{"compound": "triclinic Ga2OF4", "space_group": "P-1", "method": "DFT-HSE06", "computed least direct gap [eV]": 5.38}
{"compound": "BaZr2N3", "space_group": "P-3m1", "method": "DFT-r2SCAN", "net moment [μB per atom]": 0.0}
{"compound": "monoclinic NbVTe2Cl6O2F8", "space_group": "Pm", "method": "DFT-r2SCAN", "bulk modulus [GPa]": 18}
{"compound": "cubic Zr6WN8", "space_group": "Fm-3m", "method": "DFT-r2SCAN", "remark": "the magnetic order is undecided", "net moment [μB per atom]": 0.0}
{"compound": "Mg2SiO4", "space_group": "Fd-3m", "method": "DFT-r2SCAN", "bulk modulus [GPa]": 191, "experimental value": "bulk modulus 166 GPa (ringwoodite, adiabatic, hydrous with 2.30 wt% H2O, Brillouin)"}
{"compound": "V2Fe4GeSi", "space_group": "Pmmm", "method": "r²SCAN+DMFT at 600 K with a fixed double counting, paramagnetic, with an assumed rate for phonons", "resistivity at 600 K by DMFT [μΩ cm]": 81}
{"compound": "CsSb", "space_group": "P212121", "system": "temperature: 300", "method": "Boltzmann equation in PET-MAD, on a structure that the potential relaxed and DFT didn't", "mean lattice thermal conductivity at 300 K by the Boltzmann equation in a learned potential [W/(m K)]": 0.26, "lattice thermal conductivity in its best direction at 300 K by the Boltzmann equation in a learned potential [W/(m K)]": 0.37, "lattice thermal conductivity in its worst direction at 300 K by the Boltzmann equation in a learned potential [W/(m K)]": 0.17, "ratio of the best direction's lattice thermal conductivity to the worst's at 300 K by the Boltzmann equation in a learned potential": 2.18, "mean lattice thermal conductivity with one isotope of each element at 300 K by the Boltzmann equation in a learned potential [W/(m K)]": 0.26, "mean width of the phonons, as a share of their frequency, at 300 K by the Boltzmann equation in a learned potential [%]": 4.80}
{"compound": "tetragonal Cu2SCl", "space_group": "P-4m2", "method": "r²SCAN, from the optical spectrum", "plasma energy of the free electrons [eV]": 3.15}
{"compound": "orthorhombic BaGeO3 (barium germanate)", "space_group": "P2_12_12_1", "method": "DFT-r2SCAN", "bulk modulus [GPa]": 56}
{"compound": "orthorhombic TeSeO4", "space_group": "Pbam", "method": "r²SCAN+rVV10", "energy of formation [eV per atom]": -0.9}
{"compound": "tetragonal PaB4", "space_group": "P4/mbm", "method": "phonons alone in r²SCAN, at 300 K", "mean free path of electrons at 300 K in r2SCAN [nm]": 9.6}
{"compound": "tetragonal MgNi2O4", "space_group": "P4_122", "method": "r²SCAN+U", "largest atomic moment [μB]": 1.66, "magnetisation [T]": 0.34, "lead of parallel spins over the best other order [meV per magnetic atom]": 1}
{"compound": "orthorhombic MnCo3(0 2 1) surface", "space_group": "Cmmm", "method": "DFT-r2SCAN", "surface energy [J/m²]": 2.6}
{"compound": "Ga2MoO6", "space_group": "P42/mnm", "method": "DFT-r2SCAN", "bulk modulus [GPa]": 220}
{"compound": "monoclinic Ga16W2O24Se3S", "space_group": "Pm", "method": "HSE06+D3", "energy of formation [eV per atom]": -1.8}
{"compound": "orthorhombic Ba3Bi4", "space_group": "Fdd2", "method": "r²SCAN+rVV10", "bulk modulus [GPa]": 28}
{"compound": "rhombohedral Ag2Sn2Te3", "space_group": "R-3m", "method": "derived from perturbation theory for the dielectric response (r²SCAN)", "largest principal refractive index": 5.49, "mean Born charge of Sn [e]": 5.82}
{"compound": "orthorhombic BeS (beryllium sulfide)", "space_group": "Cmc2_1", "method": "DFT-HSE06", "computed least direct gap [eV]": 4.32, "density [g/cm³]": 2.25, "energy above competing phases [meV/atom]": 81, "experimental value": "BeS (cubic, F-43m): density 2.36 g/cm³ (298 K)"}
{"compound": "hexagonal Cr3CN2", "space_group": "P-6m2", "method": "DFT-r2SCAN", "energy of formation [eV per atom]": -0.3}
{"compound": "triclinic Y5Th3B20(-1 1 1) surface", "space_group": "P1", "method": "DFT-r2SCAN", "surface energy [J/m²]": 1.6}
{"compound": "Tb4As3", "space_group": "I-43d", "method": "DFT-r2SCAN", "logarithmic mean energy of the phonons that couple [meV]": 10.9, "London penetration depth without defects in r2SCAN [nm]": 101, "coherence length without defects in r2SCAN [nm]": 40, "spread of the superconducting gap over the Fermi surface in r2SCAN [%]": 28, "product of λ and the phonons' mean square energy in r2SCAN [meV²]": 137}
{"compound": "ReRu3Si4", "space_group": "Im-3m", "system": "(110) surface", "method": "DFT-r2SCAN", "surface energy [J/m²]": 1.9}
{"compound": "orthorhombic MnFeNi2B4", "space_group": "Pmm2", "method": "DFT-r2SCAN", "energy above competing phases [meV/atom]": 13, "states at Fermi level [per eV per atom]": 0.35}
{"compound": "orthorhombic TiSCl", "space_group": "Pmmn", "method": "r²SCAN+rVV10", "bulk modulus [GPa]": 33}